DFT results

| Formula | Symmetry | Case | Functional | Result |
|---|---|---|---|---|
| zircon ThGeO4 | - | - | r2SCAN meta-GGA | net magnetic moment 0.00 μB/atom |
| monoclinic Nb4Fe5Ni2Si | C2/m | (201) slab | r2SCAN meta-GGA | surface energy 2.71 J/m2 |
| orthorhombic TlGeCl3 | Pna21 | - | r2SCAN+rVV10 | density 4.46 g/cm³; energy above competing phases 22 meV/atom; cohesive energy 3.15 eV/atom |
| tetragonal NiIn2 | I4/mcm | - | r2SCAN meta-GGA | net magnetic moment 0.00 μB/atom |
| lithiotantite (LiTa3O8) | - | - | HSE06 hybrid DFT | theoretical band gap 5.26 eV |
| hexagonal YNi2Zn3 | P6/mmm | (0001) slab, no spin | r2SCAN meta-GGA | surface energy 1.56 J/m2 |
| orthorhombic LiFe2Ir4Ga | Pmm2 | - | r2SCAN meta-GGA | volume 13.5 Å³/atom |
| hexagonal RaSnO3 | P63/mmc | - | r2SCAN (on a learned potential's structures, which DFT didn't relax again where its forces were small, with any size correction from that potential's own relaxations) | migration barrier for interstitial Cu along the easiest path 2.49 eV |